First-principles data

1. V2TaCrNb2C6 [C2]: r2SCAN+SOC (remark: not the ground state) calculated energy band gap 0.00 eV
2. Zr2PdIrCu2In2 [P-4m2, No. 115]: HSE06 calculated energy band gap 0.00 eV